Nb2PtSi2 (Immm) was studied in GGA-PBEsol, where its lowest optical phonon at the zone centre (negative if imaginary) equals 114.5 cm⁻¹.

Within MACE-MPA-0 (machine-learned potential), tetragonal Ni-In compound Ni4In5 (I4/mmm) is found to have a lowest optical phonon at the zone centre (negative if imaginary) of -79.18 cm⁻¹.

Within PET-OMat-S (machine-learned potential), Zr7Mo (I4/mmm) is found to have a lowest optical phonon at the zone centre (negative if imaginary) of 10.43 cm⁻¹.

orthorhombic titanium vanadium molybdenum nitride TiVMo2N2 (Amm2) was studied in MACE-MPA-0 (machine-learned potential), where its lowest optical phonon at the zone centre (negative if imaginary) equals -87.43 cm⁻¹.

RuRhCo2Al4 (I4/mmm) was studied in HSE, where its lowest optical phonon at the zone centre (negative if imaginary) equals 185.7 cm⁻¹.

rhombohedral titanium niobium germanide Ti2Nb2Ge3 (R-3m) was studied in MACE-MPA-0 (machine-learned potential) (remark: doubtful: it relaxed to a cell whose proportions differ from the given one's by over 8%), where its lowest optical phonon at the zone centre (negative if imaginary) equals 103.9 cm⁻¹.

orthorhombic Zn3CdSe2Te2 (Pmm2) was studied in GGA-PBEsol, where its lowest optical phonon at the zone centre (negative if imaginary) equals 37.13 cm⁻¹.

WCoNi2Si5 (Imm2) was studied in PET-OMat-S (machine-learned potential), where its lowest optical phonon at the zone centre (negative if imaginary) equals 93.47 cm⁻¹.

tetragonal strontium rhodium cadmium nitride Sr2RhCdN (P4/mmm) was studied in GGA-PBEsol, where its lowest optical phonon at the zone centre (negative if imaginary) equals 24.73 cm⁻¹.

Within LDA, tetragonal platinum gold phosphide Pt5AuP (P4/mmm) is found to have a lowest optical phonon at the zone centre (negative if imaginary) of 57.37 cm⁻¹.

Within EAM (force field), cubic W-Co compound WCo7 (Fm-3m) is found to have a lowest optical phonon at the zone centre (negative if imaginary) of 43.32 cm⁻¹.

Within PET-MAD-S 1.6 (machine-learned potential), orthorhombic niobium vanadium boride Nb4VB6 (Cmmm) is found to have a lowest optical phonon at the zone centre (negative if imaginary) of 132.0 cm⁻¹.

Within PET-OMat-S (machine-learned potential), hexagonal TlYSeTe (P-6m2) is found to have a lowest optical phonon at the zone centre (negative if imaginary) of 30.79 cm⁻¹.

RbKLi2Cd2Te4 (C222) was studied in GGA-PBEsol, where its lowest optical phonon at the zone centre (negative if imaginary) equals 37.89 cm⁻¹, its mean electronic relative permittivity equals 6.217 and its long-wavelength refractive index (mean over directions) equals 2.493.

trigonal In3Ga3As4Sb2 (P3m1) was studied in PET-OMAD-S (machine-learned potential), where its lowest optical phonon at the zone centre (negative if imaginary) equals 15.65 cm⁻¹.

Within PET-OMAD-S (machine-learned potential), Ga5Sb2AsS3 (Pmm2) is found to have a lowest optical phonon at the zone centre (negative if imaginary) of 39.19 cm⁻¹.